Calculated properties

Task: estimate the r²SCAN result for Ag1 As2 La1 in P4/nmm.
Answer: formation energy -0.94 eV atom⁻¹

Q: What does r²SCAN give for Au1 Ba2 P1 in P21/m?
A: The crystallographic density Dx is 5.45 g cm⁻³ and the cohesive energy (E_coh) is 3.77 eV atom⁻¹.

Q: What does HSE give for Ca1 Hf1 N2 in R-3m?
A: The formation energy is -1.64 eV atom⁻¹.

Q: What does GGA-PBE give for K2 Li1 S3 Sb1 in Cc?
A: The formation energy is -0.95 eV atom⁻¹.

Task: estimate the r²SCAN result for Cu5As2 in Ibam.
Answer: net magnetic moment μ 0.00 μ_B/atom

Q: What does r2SCAN+D4 give for H4 Hg1 Si1 in P21/m?
A: The formation energy is 0.13 eV atom⁻¹.

Task: estimate the r2SCAN+U+rVV10 result for I3 K1 V1 in Fddd.
Answer: formation energy -1.06 eV atom⁻¹

Task: estimate the r²SCAN result for In1 Ni1 Y1 in P-62m.
Answer: crystallographic density Dx 7.26 g cm⁻³, formation energy with respect to competing phases 3 meV atom⁻¹, cohesive energy (E_coh) 4.27 eV atom⁻¹ and N(EF) 0.88 per eV per atom